* Rh(C₂H₄)₂(O2C5H7) adsorbed on H-precovered Rh(111) at 10.2 H nm⁻², 1.57 nm² cell, acac: acetylacetonate: rev-vdW-DF2 max. C-O bond length (adsorbate) 1.39 angstrom
* Ni₂Si in Pnma, #62, free-standing 0.64 nm diameter [100] nanowire, Ni₁₀Si₅ per period, 15 atoms in total: RPBE on rescaled r2SCAN geometries (remark: partly reconstructed from the ideal cut; functionals differ widely on its moments) electronic density of states at the Fermi energy, N(E_F) 0.819 states/(eV atom)